DFT results

formula  system  method  share released [%]
SiO$_2$ with the AFI framework at 355 K and 1 bar  10% SF$_6$, bal. N$_2$, swing to P$_{low}$ = 0.02 bar  VASP (PBE-D3)  28.5